DFT results

With TM, we obtain for CdHgSSe in Pmm2 (remark: doubtful: it includes the strain energy of another functional's geometry) an E_f of -0.32 eV per atom.
Calculations on Nb2VPt in #131 (spins alternating (100) planes) with r2SCAN meta-GGA yield a mean density of states in a window of roughly ±0.4 eV centred on E_F of 0.963 states/eV per atom and a largest on-site spin moment of 0.681 μ_B.
With HSE06 hybrid DFT, we obtain for SrTiIrGa in F-43m a calculated smallest direct gap of 1.544 eV and a hole conductivity effective mass (directional harmonic mean) of 0.465 m_0.
With r2SCAN meta-GGA, we obtain for Pd2Si3 in #116 a mean density of states in a window of roughly ±0.4 eV centred on E_F of 0.370 states/eV per atom.
Calculations on half-Heusler TiPtGe in #216 (-1.2% biaxial strain in the (110) plane) with B3PW91 yield a calculated smallest direct gap of 2.929 eV.
Calculations on TiClI3 in #186 with DFT-LDA yield a calculated band gap of 1.55 eV.
Calculations on Rh5Co in #164 (-0.5% biaxial strain in the (0001) plane) with DFT (PBEsol) yield a volume per atom of 13.0 Å³/atom.
With MACE-MPA-0 (machine-learned potential), we obtain for Sr4In3AuN4 in #107 (+0.75% biaxial strain in the (001) plane) a volume per atom of 20.9 Å³/atom.
With DFT-LDA, we obtain for Pb4Mg2Se5Te in #164 a volume per atom of 25.7 Å³/atom.
Calculations on Ta3Re4Si in #47 with PET-OMat-S (machine-learned potential) (remark: without LO-TO splitting) yield a highest phonon wavenumber at q = 0 (without LO–TO splitting) of 297 cm-1.
With vdW-DF2, we obtain for TiPdNiAl in P-6m2 (-2% biaxial strain in the (10-10) plane) (remark: doubtful: the differences between the cells may be largely numerical noise or rounding) a mean density of states in a window of roughly ±0.2 eV centred on E_F of 0.770 states/eV per atom.
With Stillinger-Weber (force field), we obtain for Zn4SSeTe2 in #121 an incompressibility of 82 GPa.
Calculations on Fe5RhNi2 in #139 (on the lattice of Fe5RhPt2) with DFT (PBEsol) yield a mean density of states in a window of roughly ±0.2 eV centred on E_F of 1.124 states/eV per atom, a spin polarization around the Fermi energy of -62.24 % and a largest on-site spin moment of 2.850 μ_B.
Calculations on Co3Pt4Cu5 in #156 (-1.5% uniaxial strain along [11-20]) with HSE06 hybrid DFT yield a net spin moment of 0.56 μ_B/atom.
Calculations on MgZrTe2 in #194 with r2SCAN meta-GGA yield a shear modulus (VRH average) of 37.68 GPa, a Hill Young's modulus E_H of 95.59 GPa, a c11 of 105.4 GPa, a c12 of 40.16 GPa and a c13 of 52.46 GPa.
With HSE06 hybrid DFT, we obtain for Ag3BiO4 in #42 a calculated band gap of 0.00 eV.